Computed values

ZB GaAs, complex of Si incorporated on the As sublattice and N incorporated on the As sublattice (SiAs–NAs), charge -1
functional: DFT-r2SCAN
remark: such values missed their lab check, which had only other elements; one k-point can split like atoms by about 0.3 eV
initial-state Ga 2p core-level shift ΔE_B with respect to the perfect crystal for the atom at 1.1 Å from the defect centre: -0.20 eV
mean initial-state Ga 2p binding energy shift of 2 atoms at 2.8 Å from the defect centre, relative to the pristine crystal: 0.23 eV
mean initial-state Ga 2p binding energy shift of 2 atoms at 3.1 Å from the defect centre, relative to the pristine crystal: -0.74 eV
initial-state Ga 2p core-level shift ΔE_B with respect to the perfect crystal for the atom at 3.8 Å from the defect centre: 0.24 eV
initial-state Ga 2p core-level binding-energy shift relative to the perfect crystal (single atom 4.2 Å from the defect center, lower value of the 2 inequivalent sites at that distance): -0.58 eV
initial-state Ga 2p core-level binding energy shift relative to the pristine crystal for an atom 4.2 Å from the defect center (higher value of 2 inequivalent site types at that distance): -0.29 eV